DFT results

Q: What does r²SCAN give for the (101) surface of LiBrO₄·H₂O in C2/c, #15 (terminated by a half-occupied layer of O, with a half-occupied layer of O and H beneath)?
A: The E_surf is 0.19 J m-2.

Task: estimate the r²SCAN+rVV10 result for the (100) surface of C₈H₈BF₂LiN₂O₄ in P2₁/m, #11 (terminated by F (out of C₂F), with B, O₂F, 2 C, 2 H, 2 O, 2 H, 2 H, 2 C, Li, 2 C (out of C₂F) and C₂H₂ beneath, from the bulk band edges).
Answer: ionization potential 8.45 eV

Task: estimate the HSE result for InGeTe₃ in R-3, #148.
Answer: computed single-layer band gap 1.62 eV

Task: estimate the r²SCAN with HSE06 band edges result for an O vacancy in ZnBa₂O₃ in C2/c, #15 (Wyckoff 4e, x = 0, y = 0.0, z = 0.25) (remark: further charges may be stable).
Answer: (2+/1+) CTL above the VBM 2.19 eV, (2+/1+) CTL below the CBM 2.22 eV, (1+/0) CTL above the VBM 2.38 eV and (1+/0) CTL below the CBM 2.03 eV